Calculated properties

Crystal & Symmetry & Case & Theory & Remark & Result \\
\hline
W substituted on the Cu sublattice at the Al-terminated θ-CuAl$_{2}$(001) ‖ Ta-terminated WC-type TaN(0001) coincidence interface & - & 1.08 nm² of interface per solute atom, surface cell ratio 3:15, relative rotation 15°, residual TaN strain 0.1% / -3.7% & r²SCAN & this method missed its lab check; an idealized interface, with no sites tried inside the TaN; may depend strongly on the coverage; the host has moments that may be an artifact; the conductor would break within itself first; the fracture surfaces are metastable & ΔW$_{sep}$ per solute atom (Rice-Wang), solute on the CuAl$_{2}$ fracture surface, negative for embrittlement -0.63 eV; shift in the work of separation per unit interface area due to segregation, for cleavage leaving the solute on CuAl$_{2}$ -0.09 J/m^2 \\
aqueous Si-N acid hydrolysis of SiF$_{3}$-N(SiH$_{3}$)$_{2}$ (SiN cluster model) with H$_{3}$O⁺ & - & 1 extra explicit H2O, etchant concentration 1 mol/L, stepwise via adduct & ωB97M-V/SMD//B3LYP-D4 & this method missed its lab check; with so few waters the barrier may be far off; ωB97M-V's Si-N barriers are far below those from measured etch rates & ΔG‡ component at 25 °C from the electronic energy in vacuum 10.9 kJ mol⁻¹; implicit solvation contribution to the free energy barrier at 25 °C 13.8 kJ mol⁻¹; zero-point energy contribution to the Gibbs free energy of activation at 25 °C 11.1 kJ mol⁻¹; thermal enthalpy contribution to the Gibbs free energy of activation at 25 °C -2.9 kJ mol⁻¹; activation entropy term −TΔS‡ at 25 °C 53.5 kJ mol⁻¹ \\
monoclinic hafnium oxide & #14 & defect pair of Nb incorporated on the Hf sublattice and Ca incorporated on the Hf sublattice, charge -2, spin 1/2, about C1 symmetry, nucleus: Hf with 7 O at 2.06 to 2.26 Å, 3.44 Å from the atom with the most spin & HSE06 & hardly checked against measurements for such a metal; the isotropic part lacks core polarization & ¹⁷⁷Hf isotropic hyperfine parameter a$_{iso}$ 7.92 MHz; dipolar ¹⁷⁷Hf hyperfine coupling constant T (A∥ = a$_{iso}$ + 2T) -0.17 MHz \\
the gas-phase oxidative addition Pt(CH3)2(CO)2 + GeH4 → PtH(GeH3)(CH3)2(CO)2 & - & - & transition-state theory with Eckart tunneling on CCSD(T)//ωB97X-D3(BJ) & the same calculation in ωB97M-V missed its lab check on rates; may be far slower at low pressure; its basis overbinds saddles with such heavy atoms, so the barrier is probably too low & log10 of the high-pressure-limit rate constant (cm³ molecule⁻¹ s⁻¹) at 100 °C -24.9; log10 of the high-pressure-limit rate constant (cm³ molecule⁻¹ s⁻¹) at 200 °C -22.5; log10 of the high-pressure-limit rate constant (cm³ molecule⁻¹ s⁻¹) at 300 °C -21.0; log10 of the high-pressure-limit rate constant (cm³ molecule⁻¹ s⁻¹) at 400 °C -19.8 \\
hydroxylated rutile-phase SnO$_{2}$(110) with 4.7 on-top OH and 4.7 bridging OH per square nanometre & - & C atom (in C2H6GaO; bonded to 3 H and C) of the adsorbed product of the step O-GaEt2* + H2O → O-GaEt(OH)* + C2H6 (earlier: GaEt3 binds at O-H and loses Et as C2H6), surface concentration Γ = 0.78 nm⁻² & r2SCAN+rVV10 & the product may have lower forms & bond distance R(C–H) 1.09 angstrom; C–C bond length 1.53 angstrom; z coordinate relative to the highest non-hydrogen atom of the slab without adsorbate 2.2 angstrom \\
reaction Al(N(CH3)2)2(CH3)* → Al(N(CH3)2)(CH3)* + N(CH3)2* on Al-terminated Al3Ti(110) precovered with 8.6 C per nm² & - & slab cell with a surface area of 1.4 nm² & rev-vdW-DF2 & this method missed its lab check on clean surfaces' barriers; the layer has a lower arrangement that the search missed; the surface itself rearranges; counts from the reactant's rearranged layer; may include a further rebuilding of the surface; it binds differently on the clean surface & transition-state destabilisation relative to the clean surface, both energies referenced to the gas (positive = less stable) -2.03 eV \\
4H-SiC & P63mc & Mg on Si's site next to O on C's site, 4H polytype, charge -1, spin 1/2, on the hexagonal site of C and the quasi-cubic site of Si, about Cs symmetry, nucleus: C with 4 Si at 1.88 to 1.90 Å, 4.45 Å from the atom with the most spin & HSE06 & - & ¹³C hyperfine tensor eigenvalue with the smallest absolute value 26.2 MHz; ¹³C hyperfine tensor eigenvalue with the second-largest absolute value 26.3 MHz; largest-magnitude principal value of the ¹³C hyperfine tensor 32.1 MHz; core polarisation term of the ¹³C isotropic HFCC -1.52 MHz \\
InAlP$_{2}$ (space group P-4m2) with 12.5% of the In atoms replaced by Si (1.4×10²¹ cm⁻³) & - & ordered alloy supercell, periodic charge-neutral doping, pristine r2SCAN lattice constants, SOC not included & r²SCAN & not checked against measurements & energy shift of the top of the valence band on doping, with the cores of the host atoms lined up -0.085 eV; Bloch spectral weight of the VB edge 90 %; proportion of the VBM wavefunction residing on Si 0.4 %; E$_{C}$(doped) − E$_{C}$(undoped) with the host cores aligned -0.161 eV; spectral weight retained by the conduction band edge 92 %; Si contribution to the conduction band minimum 8.1 % \\
amorphous In-Ga-Zn oxide (In:Ga:Zn = 1:2:1) & - & O atom (neighbours Ga at 1.89 Å (which has 4 O), Ga at 1.94 Å (5 O), Ga at 1.95 Å (4 O); 3.29 Å from the defect) at an O vacancy (charge +2; the missing O was bonded to 1 In and 2 Ga; nearest metals Ga at 2.1 Å, Ga at 2.3 Å, In at 3.2 Å, In at 3.4 Å and Ga at 3.5 Å), 1 eV broadening, energy scale calibrated to ZnO's measured peak & r2SCAN with half a core hole & such values missed their lab check; a learned potential made the glass; the structure isn't a minimum in HSE06; includes a lasting rearrangement of the glass & oxygen K-edge photoabsorption onset (defined by σ reaching 0.25 Mb) 532.74 eV; center of gravity of the O K-edge absorption from 528 to 548 eV 539.13 eV; oxygen K-edge absorption peak energy (1st of 2 peaks) 535.4 eV; hν at the 2nd of 2 O K-edge absorption maxima 545.7 eV \\
unbroken Si-O bond near the Si$_{4}$O$_{5}$N$_{2}$-on-Si(001) interface & - & 1.4 Å into the amorphous Si4O5N2 from interface 1, total charge 0, reaction: among the atoms of Si-O + H2, a step that breaks H-H and forms Si-H and O-H & r2SCAN+rVV10 & one path at one site in one model; the products have a lower arrangement; not checked against measurements & reaction energy 1.62 eV \\
polar orthorhombic (Pca21) HfO2 with Sc on 6.25% of the cation sites and V on 6.25% of the cation sites & - & stress-free, one quasi-random Hf28Sc2V2O64 cell, uniform polarization reversal with oxygen crossing the cation planes, through Pbcm & r2SCAN+rVV10 & this method missed its lab check; real films switch at far lower fields & intrinsic switching field from the maximum slope of the energy path, forward 14.2 MV/cm; backward-switching intrinsic E$_{c}$, from the steepest gradient of the energy–polarization path 12.0 MV/cm \\
Sc-terminated ScSi(010) with one Si atom 2.1 Å below the surface replaced by S & - & axis convention c < a < b & rev-vdW-DF2 & run without spin, though it may be magnetic & vertical offset of S above the highest atoms of the clean substrate -2.43 angstrom; S offset from the lattice site 0.36 angstrom; shortest S–Sc distance 2.48 angstrom; shortest S–Si distance 2.99 angstrom; Bader effective charge of S -1.45 e; maximum relaxation distance of any host atom 0.27 angstrom \\
InAs (F-43m) with Sn on 6.25% of the As sites (1.1×10²¹ cm⁻³) & - & periodic array of neutral dopants, at the undoped r2SCAN+rVV10 lattice, no spin-orbit coupling & HSE06 on r2SCAN geometries & not checked against measurements & energy shift of the top of the valence band on doping, with the cores of the host atoms lined up 0.318 eV; Bloch spectral weight of the VB edge 81 %; proportion of the VBM wavefunction residing on Sn 15 %; E$_{C}$(doped) − E$_{C}$(undoped) with the host cores aligned 0.195 eV; spectral weight retained by the conduction band edge 95 %; Sn contribution to the conduction band minimum 2.8 % \\
aqueous H$_{2}$SO$_{5}$ oxidation of the Si–H bond in the SiGe model cluster SiH$_{2}$(GeH$_{3}$)–H & - & concerted oxidation pathway, 3 extra explicit waters, 1 mol L⁻¹ pre-associated etchant & ωB97M-V/SMD//B3LYP-D4 & this method missed its lab check; B3LYP-D4 and ωB97M-V disagree, so the saddle may be misplaced; probably too high, as this functional overestimates saddles with a long O-O bond & ΔG‡ component at 25 °C from the electronic energy in vacuum 126.5 kJ mol⁻¹; implicit solvation contribution to the free energy barrier at 25 °C -12.6 kJ mol⁻¹; zero-point energy contribution to the Gibbs free energy of activation at 25 °C -11.2 kJ mol⁻¹; thermal enthalpy contribution to the Gibbs free energy of activation at 25 °C 3.8 kJ mol⁻¹; activation entropy term −TΔS‡ at 25 °C 39.3 kJ mol⁻¹ \\
ceria (CeO$_{2}$) & - & B incorporated on the Ce sublattice & DD-RSH-CAM & - & minimum B–O interatomic distance in charge state +1 1.34 angstrom; displacement of B from the lattice site in charge state +1 1.30 angstrom \\
[GeF$_{2}$(H$_{2}$O)] (solvent: water) & - & TPY-3 geometry, singlet spin state & ωB97M-V/SMD//B3LYP-D4 with no outer waters & - & HOMO energy -10.010 eV; lowest virtual orbital energy ε$_{L}$ (possibly a diffuse state) 0.964 eV; continuum-model energy of solvation -76.7 kJ mol⁻¹; net dipole moment 6.65 D \\
CH$_{2}$NCH$_{2}$ surface species on a Ni$_{2}$Al$_{3}$(10-11) slab with aluminum termination & - & - & RPBE//rev-vdW-DF2 & the same calculation in rev-vdW-DF2 missed its lab check & formation energy relative to CH$_{4}$(g), NH$_{3}$(g) and H$_{2}$(g) 2.19 eV \\
the product complex of the gas-phase reaction Hf(CH3)2Cp2 + HOSiH2OSiH2OH → Hf(OSiH2OSiH2OH)(CH3)2Cp + CpH & - & singlet; path: direct proton transfer from the second OH; second reactant: a molecular model of a pair of neighbouring silanols; surface modeled: silica & ωB97X-D3(BJ) & - & r_Hf–C (bond cleaved in the reaction) 3.98 angstrom; Hf–C Mayer BO (bond cleaved in the reaction) 0.00; H-O distance (shorter bond that the reaction breaks) 3.00 Å; H-O Mayer bond order (shorter bond that the reaction breaks) 0.00; H-O distance (longer bond that the reaction breaks) 3.42 Å; H-O Mayer bond order (longer bond that the reaction breaks) 0.00 \\
anatase TiO2 & I41/amd & Co on Ti's site, net spin 3 μB at charge +2 and 2 μB at charge +1, in a metastable form at charge +1 & HISS & the same atoms are lower as another defect; the spin is unsure; such values missed their lab check & reorganisation energy λ for q = +2, starting at the q = +1 equilibrium geometry 0.82 eV; mean number of phonons emitted (Huang–Rhys factor) on relaxing in charge state +2 from the charge +1 geometry 14; effective vibrational energy ħΩ of the charge +2 state along the +2/+1 configuration coordinate 49 meV; reorganisation energy λ for q = +1, starting at the q = +2 equilibrium geometry 0.90 eV; mean number of phonons emitted (Huang–Rhys factor) on relaxing in charge state +1 from the charge +2 geometry 15; effective vibrational energy ħΩ of the charge +1 state along the +2/+1 configuration coordinate 51 meV \\
C on Se's site beside C on Se's site across the layer in free-standing monolayer 2H-WSe2 & - & - & HSE06 & not checked against measurements & binding energy for neutral pair from neutral constituents (positive = bound) 0.25 eV \\
molybdenum & #229 & ordered alloy with Rh on 1 of 16 Mo sites, charge-neutral Mo$_{15}$Rh cell with Pm-3m symmetry, uniaxial tensile loading along [100], all other stress components relaxed to zero & r²SCAN & - & volumetric strain at a tensile strain of 12.5% 4.4 %; volumetric strain at a tensile strain of 13.8% 4.4 %; volumetric strain at a tensile strain of 15% 4.5 % \\
gaseous SnHMe3 & - & name: hydridotrimethyltin & G0W0@ωB97X-D3(BJ)//ωB97X-D3(BJ) & - & negative of the energy of occupied level 1 relative to vacuum, counted from the highest, degenerate levels grouped 10.2 eV \\
missing O atom near the interface of a HfO$_{2}$ film on Si(001) & - & 6.5 Å into the amorphous HfO2 from interface 1, the upper (001) face of Si against HfO2, total charge +1, reaction: H in the O vacancy → the vacancy + H on a nearby anion & r2SCAN + harmonic transition-state theory & one path at one site in one model; only H's modes are counted; no tunnelling; not checked against measurements & ratio of forward rate constants for H and D, k$_{f}$(H)/k$_{f}$(D), at 125 °C 1.7; ratio of forward rate constants for H and D, k$_{f}$(H)/k$_{f}$(D), at 400 °C 1.5 \\
wurtzite gallium nitride & - & defect pair of Be incorporated on the Ga sublattice and Be incorporated on the Ga sublattice, charge -1, Cs symmetry, local vibrational mode: the 3rd highest of 9, mainly a stretch of N-Be, in a phonon gap & r²SCAN & - & squared amplitude of the normalised mass-weighted eigenvector on one N atom at a distance of 1.84 Å from the defect Be 0.45; E$_{kin}$(atom)/E$_{kin}$(mode) for the defect Be farther from its nearest N 0.29; squared amplitude of the normalised mass-weighted eigenvector on one N atom at a distance of 1.77 Å from the defect Be 0.05; tilt of the mode eigenvector away from the c axis at the defect Be lying further from its nearest N neighbour 8 deg \\